Computed values

crystal; symmetry; system; theory; E_vac − E_F [eV]; experimental value
TiRh6Al5; Cmmm; (010) surface, 6.3 Å film; HSE06; 4.75; -
orthorhombic PtPd2Cu; Cmcm, orthorhombic; (001)-oriented surface, d_slab = 9.6 Å; r2SCAN-L; 5.17; -
La2IrPd; P4/mmm; (110) surface, 10.1 Å film; PBEsol; 2.70; -
tetragonal Cu8In; I4/mmm, tetragonal; (100)-oriented surface, d_slab = 15.5 Å; LDA; 4.40; -
cubic PtSbTe; P213, cubic; (001)-oriented surface, d_slab = 9.8 Å; r2SCAN+SOC; 4.60; -
hexagonal Nb4GeC2Sb; P-6m2, hexagonal; (11-20)-oriented surface, d_slab = 8.2 Å; HSE06; 3.97; -
hexagonal Ti3Pd3Ge2Si; P-62m, hexagonal; (10-10)-oriented surface, d_slab = 17.0 Å; AM05; 3.36; -
Ag2Cu3; P4/mmm; (100) surface, 9.8 Å film; PBEsol; 4.30; -
Ni3InAl2; P4/mmm; (110) surface, 8.3 Å film; r2SCAN+rVV10; 4.74; -
monoclinic Ca2RhF8; C2/m, monoclinic; (100)-oriented surface, d_slab = 9.0 Å; PBEsol; 5.59; -
tetragonal ScNbSi; I4/mmm, tetragonal; (100)-oriented surface, d_slab = 5.7 Å; r2SCAN; 3.86; -
AlB2-type yttrium disilicide; -; (10-11)-oriented surface, d_slab = 15.7 Å; HISS; 4.10; YSi2 (phase not stated): work function = 3 eV